Calculations on CdMn₂O₄ (space group I4₁/a) with r2SCAN+U yield a heat of formation of -1.84 eV per atom.

Calculations on AlCoFe (space group Cmmm) with r2SCAN yield a heat of formation of -0.30 eV per atom.

Calculations on Fe₂K₂MoO₅ (space group C2) with r2SCAN+U yield a heat of formation of -1.63 eV per atom.

With r2SCAN, we obtain for Na3BO3 (space group P21/m) a heat of formation of -2.10 eV per atom.

With r2SCAN+rVV10, we obtain for Sr8Fe2As2Se7 (space group C2/m) a heat of formation of -1.88 eV per atom.

Calculations on Pb₃Pd (space group Cmce) with r2SCAN yield a heat of formation of -0.17 eV per atom.

With r2SCAN, we obtain for Ge₂RhY (space group Pnma) a heat of formation of -0.81 eV per atom.

With PBE, we obtain for ScTaCo2Sb2 (space group I-42d) a heat of formation of -0.60 eV per atom.

With r2SCAN+rVV10, we obtain for Br₄HgRb₂ (space group Pbam) a heat of formation of -1.37 eV per atom.

Calculations on Be₄CoN (space group C2/m) with r2SCAN yield a heat of formation of -0.39 eV per atom.

With r2SCAN+D4, we obtain for F₈GeSi (space group P-43m) a heat of formation of -2.97 eV per atom.

With PBE, we obtain for Ru₂TaV (space group Fm-3m) a heat of formation of -0.24 eV per atom.

With r2SCAN, we obtain for As₄Fe₅ (space group P4mm) a heat of formation of 0.03 eV per atom.

Calculations on PbO·2H₂O (space group Cmc2₁) with r2SCAN+rVV10 yield a heat of formation of -1.05 eV per atom.

Calculations on B₄OsYb (space group Cmmm) with r2SCAN yield a heat of formation of -0.57 eV per atom.

Calculations on antiperovskite BPd₃Y with r2SCAN yield a heat of formation of -0.63 eV per atom.